DFT results

Mo(100) (Im-3m)/ScTaO4(010) (P2/c) interface by r2SCAN+rVV10 (remark: this method failed a lab check: work of separation) => interface separation energy 1.94 J/m²